DFT-r2SCAN run on amorphous InGaZnO4 (cooled at 3 K/ps), O atom (bonded to 1 In and 2 Ga; 1.71 Å from the defect) at interstitial H (charge -1; as a hydroxyl; nearest metals Ga at 2.3 Å, Ga at 2.5 Å, In at 2.7 Å, In at 2.9 Å and Ga at 2.9 Å) (remark: not checked against measurements; a learned potential made the glass; it may ionize in a larger cell; metals trap two of the electrons, and in HSE06 such forms are almost never as stable as charge +1; includes a lasting rearrangement of the glass; without the cell's charged background, about 0.2 eV higher per unit of positive charge; with the core hole its sign may differ) finished: ΔEB(O 1s, initial state) with respect to the pristine-film O average = 0.85 eV, ΔEB(O 1s, initial state) with respect to the same site in the defect-free cell = 0.24 eV
DFT-r2SCAN run on θ-Al2O3 (C2/m), F on O's site, in its lowest form at each charge (remark: not checked against measurements) finished: minimum principal component of the elastic dipole tensor, charge state +1, Fermi level at the valence band maximum (positive for expansion) = 0.0 eV, median eigenvalue of Pij for q = +1 and EF = Ev (positive = lattice expansion) = 2.5 eV, elastic dipole tensor, max. principal value (q = +1, EF at VBM, > 0 for expansion) = 3.1 eV
RPBE on r2SCAN+rVV10 geometries run on V (single atom) / free-standing pristine 1L 1H-MoS2 (remark: the same calculation in r2SCAN+rVV10 missed its lab check) finished: adsorption energy at the most stable site, relative to the isolated atom (positive = bound) = 2.02 eV, ETS (through-sheet penetration, free atom = 0) = 0.46 eV
DFT-r2SCAN run on amorphous In-Ga-Zn oxide (In:Ga:Zn = 10:1:1), O atom (bonded to 3 In; to 4 In without the defect; 1.43 Å from the defect) at interstitial H (charge +1; as a hydroxyl; nearest metals In at 2.5 Å, In at 2.6 Å, In at 2.8 Å, In at 2.9 Å and In at 2.9 Å) (remark: not checked against measurements; a learned potential made the glass; the structure isn't a minimum in HSE06; includes a lasting rearrangement of the glass; without the cell's charged background, about 0.2 eV higher per unit of positive charge; with the core hole its sign may differ) finished: ΔEB(O 1s, initial state) with respect to the pristine-film O average = -0.22 eV, ΔEB(O 1s, initial state) with respect to the same site in the defect-free cell = -0.15 eV